{"formula": "Ca10CuAg", "sg": "I4/mmm", "xc": "BLYP", "remark": "doubtful: it includes the strain energy of another functional's geometry", "formation energy [eV/atom]": -0.12}
{"formula": "tetragonal perovskite lead titanium oxide", "case": "ε_biax = +1% in the (110) plane", "xc": "LDA", "remark": "doubtful: it relaxed to a cell whose proportions differ from the given one's by over 8%", "energy relative to the unstrained cell [meV/atom]": 1.590, "mean in-plane stress, positive in tension [GPa]": 2.203}
{"formula": "Tl2Cu6SeS3", "sg": "Cm", "xc": "r²SCAN", "formation energy [eV/atom]": -0.28}
{"formula": "SrMgNiGa", "sg": "R3m", "xc": "r²SCAN", "resistivity at 300 K [μΩ cm]": 19.9}
{"formula": "lead hafnate", "sg": "Cm", "xc": "GGA-PBEsol", "highest zone-centre vibration of the computed cell [cm⁻¹]": 772.1}
{"formula": "tetraarsenic pentasulfide", "sg": "P2_1/m", "case": "pressure: 2 GPa", "xc": "r2SCAN+D3(BJ)", "remark": "without LO-TO splitting", "highest zone-center phonon [cm-1]": 388}
{"formula": "SnPtS3Te", "sg": "Pm", "xc": "r2SCAN+D3(BJ)", "calculated band gap [eV]": 0.76}
{"formula": "Ra2LaBiO6", "sg": "R-3", "xc": "r²SCAN", "static dielectric constant": 26.4}
{"formula": "B4P2AsSb", "sg": "Amm2", "case": "pressure: 7.5 GPa", "xc": "M11-L", "calculated band gap [eV]": 0.79}
{"formula": "Ba3HfSn2O9", "sg": "P-3m1", "xc": "optB88-vdW", "remark": "doubtful: it includes the strain energy of another functional's geometry", "formation energy [eV/atom]": -2.93}
{"formula": "AgCuAl6", "sg": "Fm-3m", "xc": "EAM (force field)", "bulk modulus [GPa]": 106}
{"formula": "Al4S4IClBr2", "sg": "P1", "xc": "PET-OMat-S+D3(BJ) (machine-learned potential)", "shear modulus (Hill average) [GPa]": 8.13, "Young's modulus (Hill average) [GPa]": 20.28, "highest zone-centre vibration of the computed cell [cm⁻¹]": 539.3, "energy of mixing from Al2S2ClBr and Al2S2IBr in the Cm structure [meV/atom]": -1.135, "Poisson's ratio (Hill average)": 0.247}
{"formula": "chromium diphosphide", "sg": "P6_3/mmc", "xc": "r²SCAN", "formation energy [eV/atom]": -0.29}
{"formula": "BaCaZnCd", "sg": "F-43m", "xc": "vdW-DF-cx", "volume [Å³/atom]": 30.0}
{"formula": "Ta2V", "sg": "I4/mmm", "case": "lattice fixed to that of Ta2Nb", "xc": "LDA", "density of states within about 0.2 eV of the Fermi level [states/eV per atom]": 1.635, "mean Fermi velocity [10⁵ m/s]": 3.791}
{"formula": "HfSSe", "sg": "P3m1", "case": "+1% biaxial strain in the (0001) plane", "xc": "r2SCAN+D3(BJ)", "lowest optical phonon at the zone centre (negative if imaginary) [cm⁻¹]": 14.42}